We ran PBEsol (partly with r2SCAN force constants) + T-matrix and Boltzmann transport on beryllium substituting for carbon (Be_C) in zinc-blende carborundum (neutral, 2 unpaired electrons) (remark: the same calculation in r2SCAN missed its lab check; leaves out scattering by the defect's spin or reorientation; may not be converged in the phonon mesh; rough, as it's largely extrapolated to long waves; from a small supercell, whose images affect the defect strongly) and found that its lattice thermal conductivity at 300 K (1e21 defects/cm³) is 42.4 W/(m K).